2H-niobium(IV) selenide by r2SCAN+rVV10 -> mean on-site interatomic force constant (IFC) for Nb 242 N/m, mean on-site interatomic force constant (IFC) for Se 146 N/m
K2C2O4·H2O in #15 by r2SCAN meta-GGA -> mean on-site interatomic force constant (IFC) for K 42 N/m, mean on-site interatomic force constant (IFC) for H 253 N/m, mean on-site interatomic force constant (IFC) for C 853 N/m, mean on-site interatomic force constant (IFC) for O 428 N/m
Ca2PbSi3O9 in #2 by r2SCAN meta-GGA -> mean on-site interatomic force constant (IFC) for Ca 123 N/m, mean on-site interatomic force constant (IFC) for Pb 110 N/m, mean on-site interatomic force constant (IFC) for Si 735 N/m, mean on-site interatomic force constant (IFC) for O 303 N/m
Cs3(B12H12)I in #166 by r2SCAN meta-GGA -> mean on-site interatomic force constant (IFC) for Cs 22 N/m, mean on-site interatomic force constant (IFC) for B 438 N/m, mean on-site interatomic force constant (IFC) for H 148 N/m, mean on-site interatomic force constant (IFC) for I 38 N/m